First-principles data

Within r2SCAN+rVV10, the band of the antisymmetric deformation of CH3 bonded to two Zn (2 modes per cell) at the reacting site after the step AlMe2* → AlMe* + Me* (earlier: AlMe3 monomer dissociates at its bond to Me) on bare amorphous InGaZnO4 (in-plane cell area of 1.2 nm²) (remark: not checked against measurements; one small patch, and a learned potential made the glass; the product may have lower forms) is found to have an out-of-plane IR intensity per cell of 0.6 km/mol.